Calculated properties

1. cesium magnesium cadmium arsenide (CsMg2Cd2As3) in Pmmm, orthorhombic: SevenNet-l3i5 (machine-learned potential) bulk modulus 21 GPa
2. Nb-Cu compound Nb8Cu in I4/mmm, tetragonal: PET-OMat-S (machine-learned potential) bulk modulus 170 GPa
3. CdTa2O6 (cadmium metatantalate) in P42/mnm, tetragonal: GGA-PBEsol bulk modulus 197 GPa
4. strontium nickel oxide (SrNi2O6) in P-31m, trigonal, cell parameters taken from SrPt2O6: PET-OMat-S (machine-learned potential) bulk modulus 36 GPa
5. copper tin molybdenum sulfide (Cu6SnMoS8) in F-43m, cubic: MACE-MPA-0 (machine-learned potential) bulk modulus 55 GPa
6. Ru2Ge in P-62m: MACE-MPA-0 (machine-learned potential) bulk modulus 227 GPa
7. thorium zirconium oxide (Th2ZrO6) in P-3m1, trigonal: MACE-MPA-0 (machine-learned potential) bulk modulus 207 GPa
8. Co2O3 in Ia-3: MACE-MPA-0 (machine-learned potential) bulk modulus 105 GPa
9. ZrNiPdSi2 in I-4m2: SevenNet-0 (machine-learned potential) bulk modulus 177 GPa
10. AlB2 (aluminum diboride) in P6/mmm, hexagonal: WC bulk modulus 192 GPa; vs measured: bulk modulus = 170 GPa
11. Al-W compound AlW5 in C2/m, monoclinic: r²SCAN bulk modulus 269 GPa
12. Ca-Cu-Ga compound CaCu6Ga2 in P4/mmm, tetragonal: GGA-PBEsol bulk modulus 100 GPa
13. Mg-Fe-Rh-Al compound MgFeRh4Al2 in P4/mmm, tetragonal: HSE bulk modulus 193 GPa
14. SbSeI (antimony selenoiodide) in P63mc, hexagonal: MACE-MPA-0+D3(BJ) (machine-learned potential) bulk modulus 23 GPa
15. Mo-Pt compound MoPt3 in Pmmm, orthorhombic: MEAM (force field) bulk modulus 282 GPa
16. Ti7Ni in Im-3m: MEAM (force field) bulk modulus 113 GPa
17. BaPdZn3 in Pm-3m: SG4 bulk modulus 62 GPa
18. Zn2Ba2As2O in I4/mmm, tetragonal: MACE-MPA-0 (machine-learned potential) bulk modulus 33 GPa
19. Ta-Ni compound Ta7Ni in I4/mmm, tetragonal: GGA-PBEsol bulk modulus 211 GPa
20. V-Ru compound VRu3 in Pm-3m, cubic: GGA-PBEsol bulk modulus 306 GPa
21. sodium manganese arsenide (NaMnAs) in P4/nmm, tetragonal, external pressure of 4.5 GPa: HSE (remark: doubtful: it relaxed to a cell whose proportions differ from the given one's by over 8%) bulk modulus 53 GPa
22. ScGeTaO6 in P42nm, tetragonal: r²SCAN bulk modulus 225 GPa
23. cadmium zinc sulfide (CdZnS2) in P4/mmm, tetragonal: GGA-PBEsol bulk modulus 90 GPa
24. RbPH in P1, triclinic: GGA-PBEsol bulk modulus 11 GPa
25. CsGeO6Cl in P312, trigonal: GGA-PBEsol bulk modulus 66 GPa
26. K2Ca2SbBi in P4mm, tetragonal: r²SCAN bulk modulus 19 GPa
27. MgPo (magnesium polonide) in F-43m, cubic: DFT-LDA bulk modulus 33 GPa
28. Ba3HfZr2As6 in C2/m, on the lattice of Ba3HfZr2P6: GGA-PBEsol bulk modulus 95 GPa
29. Ga4InAlCu2La2 in Pmm2, orthorhombic: MACE-MPA-0 (machine-learned potential) bulk modulus 70 GPa
30. AgBaTeF in P4/nmm, tetragonal, cell parameters taken from EuAgTeF: r²SCAN bulk modulus 81 GPa
31. potassium barium arsenide (KBaAs) in F-43m, cubic: r²SCAN bulk modulus 24 GPa
32. ScRb2SbTe4 in P2/m, monoclinic: GGA-PBEsol bulk modulus 31 GPa